Calculated properties

HSE06 on r2SCAN geometries run on a-InGaZnO4 at a low density of 5.24 g/cm³, O atom (bonded to 1 Ga and 2 Zn; 3.84 Å from the defect) at interstitial H (charge -1; as a hydroxyl; nearest metals Zn at 2.5 Å, Ga at 2.5 Å, In at 2.6 Å, In at 2.7 Å and Zn at 3.0 Å) (remark: such values missed their lab check; a learned potential made the glass; metals trap two of the electrons, and in HSE06 such forms are almost never as stable as charge +1; includes a lasting rearrangement of the glass) finished: C_Q(¹⁷O) = 5.16 MHz